Calculated properties

Q: What does HSE06 give for BaFeCr2O8 (space group C2/m)?
A: The computed minimum direct band gap is 1.14 eV.

Q: What does r2SCAN+U shifted to the HSE06 gap give for Cs3BaNi2F9 (space group P-3m1)?
A: The refractive index n (λ → ∞) is 1.58, the high-frequency dielectric constant is 2.48, the refractive index n (λ = 589 nm) is 1.59, the zero-frequency electronic birefringence Δn(0) is 0.003, the optical anisotropy Δn (589 nm) is 0.004 and the Abbe's number is 74.

Task: estimate the r²SCAN result for Mo2Co3Si Laves phase.
Answer: atomic volume 11.9 Å³/atom

Q: What does r²SCAN give for MnCoSn (space group Pmmn)?
A: The electronic DOS at the Fermi energy is 0.37 per eV per atom.

Task: estimate the r2SCAN shifted to the HSE06 gap result for Pr5O4(TeO3)2Br3 (space group C2/m).
Answer: refractive index n (λ → ∞) 2.00, high-frequency dielectric constant 4.00, refractive index n (λ = 589 nm) 2.05, zero-frequency electronic birefringence Δn(0) 0.088, optical anisotropy Δn (589 nm) 0.097 and Abbe's number 29

Q: What does r²SCAN give for LaPdAl11 (space group C2/m)?
A: The free-carrier plasma frequency is 5.83 eV, the r.m.s. Fermi speed is 7.36 ×10⁵ m/s, the λ × ρ_0 is 11.5 ×10⁻¹⁶ Ω m², the min. plasma freq. is 4.76 eV, the largest intraband plasma frequency is 6.80 eV and the resistivity–mean free path product along the best axis is 8.85 ×10⁻¹⁶ Ω m².

Task: estimate the r²SCAN result for AuSc4SeS2 (space group P2/m).
Answer: spectral width of the hyperbolic regime 0.00 eV and average imaginary part of the interband relative permittivity (800–2500 nm) 26

Q: What does r²SCAN give for YAgAuZn (space group F-43m)?
A: The electron occupation of the 3d subshell per zinc atom is 10 and the barycentre of the filled part of the Zn 3d band referenced to the Fermi energy is -7.32 eV.

Task: estimate the r²SCAN result for TbAg2Si2 (space group I4/mmm).
Answer: average Tb Bader charge 1.63 e, average Ag Bader charge -0.37 e and average Si Bader charge -0.44 e

Q: What does r²SCAN give for HfNi2Pt (space group Cmcm)?
A: The electronic DOS at the Fermi energy is 0.23 per eV per atom.

Task: estimate the r²SCAN result for hafnium(IV) nitride (space group Fd-3m).
Answer: average Hf Bader charge 2.44 e and average N Bader charge -1.83 e

Task: estimate the r2SCAN+rVV10 result for V2Se9 (space group C2/c).
Answer: mean V Bader volume 9.5 Å^3 and mean Se Bader volume 27.8 Å^3